* PbSbAsO₆ (space group P312, No. 149): WC computed electronic band gap 1.92 eV
* Si₃Ge₂Sn (space group Imm2, No. 44), (001) in-plane biaxial strain of +1.2%: PBE (remark: doubtful: the gap is so narrow that the bands may be crossed or inverted) computed electronic band gap 0.08 eV